HSEsol run on ordered In0.5Ga0.5Se0.25Te0.75 [Fmm2] finished: computed E_gap = 0.0 eV